DFT results

Formula & Case & Theory & Remark & Result \\
\hline
C_O point defect close to the interface of amorphous HfO2 on amorphous InGaZnO4 & depth in a-InGaZnO4 = 6.1 Å, relative to interface 1 & HSE06 & one site in one model; one charge is only metastable; the glass itself may hold the carrier; includes a wider rearrangement of the stack; an unsure charge correction; this method missed its lab check & (+6/+4) charge transition level above the a-InGaZnO4 VBM 3.54 eV \\
N_O with added H near the a-Al2O3/a-InGaZnO4 interface & depth in a-InGaZnO4 = 2.5 Å, relative to interface 1 & HISS & one site in one model; a metastable level in HSE06; the glass itself may hold the carrier; the passivant doesn't stay bonded at the defect; includes a wider rearrangement of the stack; an unsure charge correction; the same calculation in HSE06 missed its lab check & (+5/+4) charge transition level above the a-InGaZnO4 VBM 3.50 eV \\
oxygen interstitial close to the amorphous SiO2/amorphous InGaZnO4 interface & 1.8 Å inside a-SiO2 from interface 1, Si coordination number 2 (q = +2) and 2 (q = -2) & r2SCAN & one site in one model; a metastable level in HSE06; the same calculation in HSE06 missed its lab check & (0/-1) charge transition level above the a-InGaZnO4 VBM 1.06 eV; (-1/-2) charge transition level above the a-InGaZnO4 VBM 1.38 eV \\